## orthorhombic VSi<sub>2</sub> in Fddd
SevenNet-l3i5 (machine-learned potential) results
energy relative to the P6422 structure: -3.35 meV/atom